Computed values

1. F-43m AlAs(110) on I-42d AgInS2(110): r2SCAN+rVV10 (remark: not checked against measurements) VBO (AlAs relative to AgInS2) 0.30 eV, CBO (AlAs relative to AgInS2) 1.18 eV